DFT results

r²SCAN+rVV10 run on tetragonal P42/nmc Hf0.5Zr0.5O2 with Y and V substituting 9.38% and 9.38% of the cations, respectively, relaxed lattice parameters and positions (zero stress), one Hf13Zr13Y3V3O64 SQS, no configurational averaging finished: average Z*_Born(Y) = 4.06 e, average Z*_Born(Hf) = 5.36 e, average Z*_Born(Zr) = 5.43 e, average Z*_Born(V) = 4.96 e, average Z*_Born(O) = -2.61 e
r²SCAN+rVV10 run on tetragonal P42/nmc ZrO2 with Y and V substituting 6.25% and 6.25% of the cations, respectively, relaxed lattice parameters and positions (zero stress), one Zr28Y2V2O64 SQS, no configurational averaging finished: average Z*_Born(Y) = 4.06 e, average Z*_Born(Zr) = 5.46 e, average Z*_Born(V) = 4.84 e, average Z*_Born(O) = -2.67 e